Computed values

rutile tantalum dioxide (P4₂/mnm) by DFT (r2SCAN) → elongation of the equilibrium shape 1, flatness of the equilibrium shape 1.13, mean surface energy of the equilibrium shape 1.30 J/m², formation energy of a 5 nm particle -2.689 eV per atom, sphericity of the equilibrium shape 0.97
ScTiO (P4/nmm) by DFT (r2SCAN) → elongation of the equilibrium shape 1, flatness of the equilibrium shape 1.17, share of the equilibrium shape on its main form of face 46 %, mean surface energy of the equilibrium shape 1.38 J/m², formation energy of a 5 nm particle -1.956 eV per atom
2H-barium nickelate by r²SCAN+U → elongation of the equilibrium shape 2.43, flatness of the equilibrium shape 1, share of the equilibrium shape on its main form of face 71 %, mean surface energy of the equilibrium shape 0.89 J/m², formation energy of a 5 nm particle -1.771 eV per atom, sphericity of the equilibrium shape 0.85
Zr₂CN (I4₁/amd) by DFT (r2SCAN) → elongation of the equilibrium shape 1.01, flatness of the equilibrium shape 1, mean surface energy of the equilibrium shape 1.66 J/m², formation energy of a 5 nm particle -1.342 eV per atom, sphericity of the equilibrium shape 0.81
Ta₃AlC (Cmcm) by DFT (r2SCAN) → elongation of the equilibrium shape 1.06, flatness of the equilibrium shape 1.07, share of the equilibrium shape on its main form of face 42 %, mean surface energy of the equilibrium shape 2.58 J/m², formation energy of a 5 nm particle -0.202 eV per atom, sphericity of the equilibrium shape 0.92
Ta₈InTe (P4/mmm) by r²SCAN+rVV10 → elongation of the equilibrium shape 1, flatness of the equilibrium shape 6.45, share of the equilibrium shape on its main form of face 78 %, mean surface energy of the equilibrium shape 0.69 J/m², formation energy of a 5 nm particle 0.139 eV per atom, sphericity of the equilibrium shape 0.54
barium oxide (P6₃/mmc) by DFT (r2SCAN) → elongation of the equilibrium shape 1, flatness of the equilibrium shape 1.21, share of the equilibrium shape on its main form of face 40 %, mean surface energy of the equilibrium shape 0.40 J/m², formation energy of a 5 nm particle -2.629 eV per atom, sphericity of the equilibrium shape 0.85
La₂Sc₂O (P4/mmm) by DFT (r2SCAN) → elongation of the equilibrium shape 1.05, flatness of the equilibrium shape 1, share of the equilibrium shape on its main form of face 29 %, mean surface energy of the equilibrium shape 1.18 J/m², formation energy of a 5 nm particle -1.060 eV per atom, sphericity of the equilibrium shape 0.95
CsRbNi₁₈In₁₆Sb₄ (R3m) by r²SCAN+rVV10 → elongation of the equilibrium shape 1, flatness of the equilibrium shape 8.6, share of the equilibrium shape on its main form of face 82 %, mean surface energy of the equilibrium shape 0.32 J/m², sphericity of the equilibrium shape 0.47
Ca₆MgRh₂ (Immm) by r²SCAN+rVV10 → elongation of the equilibrium shape 1.18, flatness of the equilibrium shape 1.01, share of the equilibrium shape on its main form of face 23 %, mean surface energy of the equilibrium shape 0.72 J/m², formation energy of a 5 nm particle -0.077 eV per atom, sphericity of the equilibrium shape 0.96
Sc₃SbTe₂ (Immm) by r²SCAN+rVV10 → elongation of the equilibrium shape 1, flatness of the equilibrium shape 1.02, mean surface energy of the equilibrium shape 0.60 J/m², formation energy of a 5 nm particle -1.130 eV per atom, sphericity of the equilibrium shape 0.82
Sr5Bi3O12 (P-1) by DFT (r2SCAN) → elongation of the equilibrium shape 1.06, flatness of the equilibrium shape 1.05, share of the equilibrium shape on its main form of face 16 %, mean surface energy of the equilibrium shape 0.90 J/m², formation energy of a 5 nm particle -2.035 eV per atom
Rb₂Ga₇Te (Cmce) by r²SCAN+rVV10 → elongation of the equilibrium shape 1.02, flatness of the equilibrium shape 3.37, share of the equilibrium shape on its main form of face 65 %, mean surface energy of the equilibrium shape 0.27 J/m², formation energy of a 5 nm particle -0.263 eV per atom, sphericity of the equilibrium shape 0.70
CsOs₁₆Si₁₄Sb₂ (Pmn2₁) by DFT (r2SCAN) → elongation of the equilibrium shape 1.09, flatness of the equilibrium shape 5.83, share of the equilibrium shape on its main form of face 77 %, mean surface energy of the equilibrium shape 0.61 J/m², formation energy of a 5 nm particle -0.077 eV per atom, sphericity of the equilibrium shape 0.56
CsRb₃V₄F₁₂ (Im3̄m) by r²SCAN+U → elongation of the equilibrium shape 1, flatness of the equilibrium shape 1, mean surface energy of the equilibrium shape 0.57 J/m², formation energy of a 5 nm particle -2.985 eV per atom
rocksalt silver fluoride by DFT (r2SCAN) → elongation of the equilibrium shape 1, flatness of the equilibrium shape 1, mean surface energy of the equilibrium shape 0.38 J/m², formation energy of a 5 nm particle -1.104 eV per atom, sphericity of the equilibrium shape 0.97